Calculated properties

At the r2SCAN+rVV10 level, Na₃GeSe₃ (P2₁/c, no. 14) shows a me*[010] of 0.69 mₑ, an electron effective mass m* along a direction tilted 11° from the reciprocal axis a* of 0.83 mₑ and a conduction-band effective mass at 11° from the c axis of 1.9 mₑ.
At the r2SCAN level, YCo₄Ge₂ (yttrium cobalt germanide) (P4₂/mnm, no. 136) shows a μ_0M_s of 0.72 T and a spin polarization at the Fermi level of -37 %.
According to r2SCAN, CsTlPb intermetallic (Cm, no. 8) has an imaginary part of the interband dielectric function at 3 eV of 13 and an imaginary part of the interband dielectric function at 5 eV of 2.9.
At the r2SCAN level, FeP4 (C2/c) shows an E above hull of 0.0 meV/atom, a cohesive energy of 3.99 eV/atom and a mass density of 4.12 g/cm³. When FeP4 (monoclinic, P21/c) is measured, the density is 4.13 g/cm³ (298 K, X-ray density).